a bilayer of WSSe (Se-W-S from the bottom) on MoSe2 in AbA CbC stacking, sites lettered from the bottom, anions in capitals, strained to a common lattice
functional: r²SCAN+rVV10
remark: not checked against measurements
total energy relative to the AbA BaB configuration: 23.17 meV per unit cell
interlayer distance between facing atomic planes: 3.394 Å
electrostatic potential step Δφ across the slab (vacuum above minus below): -667.4 mV
interlayer C-mode frequency (rigid-layer approximation): 10.6 cm^-1
rigid-layer breathing mode frequency: 25.5 cm^-1
sheet density of electrons donated by the lower layer to the upper layer: -1.09 ×10¹² cm⁻²

bilayer of H-WSTe (Te-W-S from the bottom) on MoSe2 in AbA AcA stacking, bottom-up stacking notation, uppercase anions, strained into a commensurate 1×1 cell
functional: r²SCAN+rVV10
remark: not checked against measurements
total energy relative to the AbA BaB configuration: 77.06 meV per unit cell
interlayer distance between facing atomic planes: 4.011 Å
electrostatic potential step Δφ across the slab (vacuum above minus below): -1379.0 mV

bilayer of WSSe (Se-W-S from the bottom) on MoSSe (Se-Mo-S from the bottom) in AbA AcA stacking, bottom-up stacking notation, uppercase anions, strained into a commensurate 1×1 cell
functional: r²SCAN+rVV10
remark: not checked against measurements
total energy relative to the AbA BaB configuration: 70.65 meV per unit cell
interlayer distance between facing atomic planes: 3.760 Å
electrostatic potential step Δφ across the slab (vacuum above minus below): -1393.1 mV

a bilayer of WSSe (Se-W-S from the bottom) on WSSe (S-W-Se from the bottom) in AbA AcA stacking, sites lettered from the bottom, anions in capitals
functional: optB86b-vdW
remark: not checked against measurements; sensitive to the choice of valence shells
total energy relative to the AbA BaB configuration: 69.05 meV per unit cell
interlayer distance between facing atomic planes: 3.777 Å

bilayer of WSSe (Se-W-S from the bottom) on WSe2 in AbA AcA stacking, bottom-up stacking notation, uppercase anions, strained into a commensurate 1×1 cell
functional: optB86b-vdW
remark: not checked against measurements; sensitive to the choice of valence shells
total energy relative to the AbA BaB configuration: 71.06 meV per unit cell
interlayer distance between facing atomic planes: 3.770 Å

antiparallel bilayer of MoS2 with its upper layer shifted 1/6 of the cell's long diagonal from AbA AcA stacking, sites lettered from the bottom, anions in capitals, AbA BaB is at 1/3
functional: r²SCAN+rVV10
remark: not checked against measurements
total energy relative to the AbA BaB configuration: 43.01 meV per unit cell
interlayer distance between facing atomic planes: 3.445 Å

bilayer of MoSSe (S-Mo-Se from the bottom) on MoSSe (Se-Mo-S from the bottom) with its upper layer shifted 5/6 of the cell's long diagonal from AbA AcA stacking, sites lettered from the bottom, anions in capitals, AbA BaB is at 1/3
functional: r²SCAN+rVV10
remark: not checked against measurements
total energy relative to the AbA BaB configuration: 46.86 meV per unit cell
interlayer distance between facing atomic planes: 3.439 Å

bilayer of H-MoSTe (Te-Mo-S from the bottom) on MoSe2 in AbA AcA stacking, bottom-up stacking notation, uppercase anions, strained into a commensurate 1×1 cell
functional: HSE06-D3(BJ) on r²SCAN+rVV10 geometries
remark: not checked against measurements; sensitive to the layer spacing, which this method didn't relax
total energy relative to the AbA BaB configuration: 149.40 meV per unit cell

bilayer of MoSSe (Se-Mo-S from the bottom) on MoSe2 with its upper layer shifted 5/12 of the cell's long diagonal from AbA AcA stacking, sites lettered from the bottom, anions in capitals, strained to a common lattice, AbA BaB is at 1/3
functional: r²SCAN+rVV10
remark: not checked against measurements
total energy relative to the AbA BaB configuration: 10.34 meV per unit cell
interlayer distance between facing atomic planes: 3.336 Å
electrostatic potential step Δφ across the slab (vacuum above minus below): -729.7 mV